C (Fd-3m), Ti on C's site, with the pure elements as reservoirs | r²SCAN with HSE06 band edges (remark: not converged with the cell's size; not checked against measurements) | formation energy with Fermi level in mid gap 8.91 eV | most stable charge with Fermi level in mid gap 0.00 e
polar orthorhombic HfO2 (No. 29), argon interstitial defect (Ar(i)), using elemental reference phases for the atomic chemical potentials | r²SCAN with HSE06 band edges (remark: a lower state may be missing; not checked against measurements) | formation energy with Fermi level in mid gap 7.38 eV | most stable charge with Fermi level in mid gap 0.00 e
Al7 B1 N8 (No. 8), sulfur substituting for nitrogen (S(N)), chemically ordered alloy, host site 2a with 1 B/3 Al coordination, d_avg = 1.83 Å, Δμ = 0 relative to the pure elements | HSE06 (remark: a lower state may be missing; not checked against measurements) | formation energy with Fermi level in mid gap 1.70 eV | most stable charge with Fermi level in mid gap 1 e | formation energy with Fermi level at valence band top (charge +1) -0.83 eV
quartz-type GeO2, hafnium substituting for germanium (Hf(Ge)), using elemental reference phases for the atomic chemical potentials | r²SCAN with HSE06 band edges (remark: not checked against measurements) | formation energy with Fermi level in mid gap -4.85 eV | most stable charge with Fermi level in mid gap 0.00 e
wurtzite InN (No. 186), vanadium substituting for indium, using elemental reference phases for the atomic chemical potentials | r²SCAN with HSE06 band edges (remark: an unsure finite-size correction; not checked against measurements) | formation energy with Fermi level in mid gap -3.92 eV | most stable charge with Fermi level in mid gap 2 e
4H-SiC (P63mc), Ca on Si's site, on the 2a site with 4 C neighbours at a mean 1.88 Å, with the pure elements as reservoirs | HSE06 (remark: not checked against measurements) | formation energy with Fermi level in mid gap 5.77 eV | most stable charge with Fermi level in mid gap -2 e | formation energy with Fermi level at valence band top (charge +1) 5.79 eV | formation energy with Fermi level at valence band top (charge 0) 6.35 eV | formation energy with Fermi level at valence band top (charge -1) 7.35 eV | formation energy with Fermi level at valence band top (charge -2) 8.91 eV
Cu2O (Pn-3m), B on Cu's site, with the pure elements as reservoirs | r²SCAN with HSE06 band edges (remark: not checked against measurements) | formation energy with Fermi level in mid gap 0.50 eV | most stable charge with Fermi level in mid gap 0.00 e
cubic CeO2, copper interstitial defect (Cu(i)), using elemental reference phases for the atomic chemical potentials | rev-vdW-DF2 with HSE06 band edges (remark: a lower state may be missing; not checked against measurements) | formation energy with Fermi level in mid gap 1.83 eV | most stable charge with Fermi level in mid gap 1 e
rhombohedral YOF (No. 166), silicon substituting for yttrium (Si(Y)), using elemental reference phases for the atomic chemical potentials | rev-vdW-DF2 with HSE06 band edges (remark: not checked against measurements) | formation energy with Fermi level in mid gap 3.81 eV | most stable charge with Fermi level in mid gap 1 e
monoclinic ZrO2 (No. 14), copper substituting for zirconium (Cu(Zr)), using elemental reference phases for the atomic chemical potentials | HSE06 (remark: a hybrid suits this metal reservoir poorly; not checked against measurements) | formation energy with Fermi level in mid gap 9.58 eV | most stable charge with Fermi level in mid gap -2 e | formation energy with Fermi level at valence band top (charge +3) 9.73 eV | formation energy with Fermi level at valence band top (charge +2) 10.38 eV | formation energy with Fermi level at valence band top (charge +1) 11.10 eV | formation energy with Fermi level at valence band top (charge -1) 13.45 eV
wurtzite GaN, carbon interstitial defect (C(i)), using elemental reference phases for the atomic chemical potentials | r²SCAN with HSE06 band edges (remark: a lower state may be missing; not checked against measurements) | formation energy with Fermi level in mid gap 5.08 eV | most stable charge with Fermi level in mid gap 1 e
2H-WS2, niobium substituting for tungsten (Nb(W)), using elemental reference phases for the atomic chemical potentials | rev-vdW-DF2 with HSE06 band edges (remark: not checked against measurements) | formation energy with Fermi level in mid gap -1.38 eV | most stable charge with Fermi level in mid gap -1 e
cubic Sc2O3 (Ia-3), Al on Sc's site, on the 8a site with 6 O neighbours at a mean 2.12 Å, with the pure elements as reservoirs | HSE06 (remark: a hybrid suits this metal reservoir poorly; not checked against measurements) | formation energy with Fermi level in mid gap 2.17 eV | most stable charge with Fermi level in mid gap 0.00 e | formation energy with Fermi level at valence band top (charge +2) 1.13 eV | formation energy with Fermi level at valence band top (charge 0) 2.17 eV
ferroelectric LiNbO3 (No. 161), antimony substituting for niobium (Sb(Nb)), using elemental reference phases for the atomic chemical potentials | HSE06 (remark: a hybrid suits this metal reservoir poorly; not checked against measurements) | formation energy with Fermi level in mid gap 4.97 eV | most stable charge with Fermi level in mid gap 0.00 e | formation energy with Fermi level at valence band top (charge 0) 4.97 eV
h-BN (P63/mmc), Sn on B's site, with the pure elements as reservoirs | r²SCAN+rVV10 with HSE06 band edges (remark: not converged with the cell's size; not checked against measurements) | formation energy with Fermi level in mid gap 7.52 eV | most stable charge with Fermi level in mid gap -1 e
MgAl2O4 spinel (No. 227), sodium substituting for magnesium (Na(Mg)), using elemental reference phases for the atomic chemical potentials | HSE06 (remark: a lower state may be missing; not checked against measurements) | formation energy with Fermi level in mid gap 3.24 eV | most stable charge with Fermi level in mid gap -1 e | formation energy with Fermi level at valence band top (charge +1) 5.20 eV | formation energy with Fermi level at valence band top (charge 0) 5.82 eV | formation energy with Fermi level at valence band top (charge -1) 6.83 eV